Simulation summary

formula, theory, remark, result
BiBrTe on GeH, r²SCAN+rVV10 with HSE06 band edges, -, electron barrier from GeH into BiBrTe -1.35 eV
MoSe₂/PtSe₂ vdW heterojunction, r²SCAN+rVV10 with HSE06 band edges, -, electron barrier from PtSe₂ into MoSe₂ 0.248 eV
CdCl₂/MgAl₂Se₄ vdW heterojunction, r²SCAN+rVV10 with HSE06 band edges, -, electron barrier from MgAl₂Se₄ into CdCl₂ -0.314 eV
LaOCl/GeI₂ vdW heterojunction, r²SCAN+rVV10 with HSE06 band edges, -, electron barrier from GeI₂ into LaOCl 1.43 eV
MoTe2 on Mo0.5W0.5Se2, r²SCAN+rVV10 with HSE06 band edges, -, electron barrier from Mo₀.₅W₀.₅Se₂ into MoTe₂ -0.0526 eV
InOBr on SnS2, r²SCAN+rVV10 with HSE06 band edges, -, electron barrier from SnS₂ into InOBr 0.619 eV
MoTeS/PdS₂ vdW heterojunction, r²SCAN+rVV10 with HSE06 band edges, -, electron barrier from PdS₂ into MoTeS -0.691 eV
SnS₂/phosphorene vdW heterojunction, r²SCAN+rVV10 with HSE06 band edges, "unreliable, as it has next to no gap", electron barrier from phosphorene into SnS₂ -0.934 eV
SnS on SiH, r²SCAN+rVV10 with HSE06 band edges, -, electron barrier from SiH into SnS -0.300 eV
HfS₃/MgAl₂Se₄ vdW heterojunction, r²SCAN+rVV10 with HSE06 band edges, -, electron barrier from MgAl₂Se₄ into HfS₃ -1.36 eV
Mo₀.₇₅W₀.₂₅Te₂/GaS vdW heterojunction, r²SCAN+rVV10 with HSE06 band edges, -, electron barrier from GaS into Mo₀.₇₅W₀.₂₅Te₂ -0.125 eV
SnS on GaS, r²SCAN+rVV10 with HSE06 band edges, -, electron barrier from GaS into SnS 0.566 eV
LaOI/PtSSe vdW heterojunction, r²SCAN+rVV10 with HSE06 band edges, -, electron barrier from PtSSe into LaOI 1.37 eV
Bi₂Te₂Se/SnS₂ vdW heterojunction, r²SCAN+rVV10 with HSE06 band edges, -, electron barrier from SnS₂ into Bi₂Te₂Se -0.149 eV
SrFI/arsenene vdW heterojunction, r²SCAN+rVV10 with HSE06 band edges, -, electron barrier from arsenene into SrFI 1.75 eV
MoSe₂/PtSeS vdW heterojunction, r²SCAN+rVV10 with HSE06 band edges, -, electron barrier from PtSeS into MoSe₂ 0.664 eV